Simulation summary

Compound & Case & Method & Remark & Result \\
\hline
gas-phase reaction SiI3CH2CHCH2 → CH2CHCH2 + SiI3 & - & CCSD(T)//PBE0-D3(BJ) & not checked against measurements; the program warned about an electronic state & enthalpy change for the reaction at 298 K 293.9 kJ/mol \\
ZnO & complex formed by a zinc monovacancy and zinc-site aluminum, charge -1, atom: O with 3 Zn at 1.88 to 1.89 Å, 2.2 Å from the defect & r2SCAN ΔSCF & such values missed their lab check & O 1s core-level shift relative to the perfect crystal -1.51 eV; initial-state term of ΔE$_B$(O 1s) (defective minus perfect crystal) -1.56 eV; ΔE$_B$(O 1s) due to final-state effects (vs. the pristine host) 0.05 eV \\
amorphous SiO$_2$ with 4.1 OH/nm² & reaction [C4H12NSi]* + Mo(PhEt)2 → [C4H12NSi]Mo(PhEt)* + PhEt (Mo(PhEt)2 = bis(ethylbenzene)molybdenum) at a full inhibitor layer of bis(dimethylamino)dimethylsilane (bound by SiMe2(NMe2)2 + H* → SiC4H12N* + C2H7N; 2.1 per nm²), less one molecule per cell,, 1.45 nm² cell, gas at 10 Pa & transition-state theory on HSE06-D3(BJ)//r2SCAN+rVV10 & not checked against measurements; a lower path may exist; from a constrained structure, not a true saddle; one patch of a glass that a learned potential made; the reference layer relaxed to a lower form; the slab has a lower form; with estimated vibrations & base-10 logarithm of the unimolecular rate constant from the adsorbed state in s⁻¹ at 250 °C -14.3 \\
the third intermediate in the aqueous cleavage of the Si-N bond of Si(NH2)2F-NHSiH3 (a cluster model of silicon nitride) by H3PO4 & 2 further explicit waters, etchant at 1 mol/L, associative path; at this point: adduct & ωB97M-V/SMD//B3LYP-D4 & - & Si–N(leaving group) Wiberg bond index 0.68; IAO atomic charge at the Si centre 1.81 e; net atomic charge of the leaving N from IAO population analysis -1.20 e \\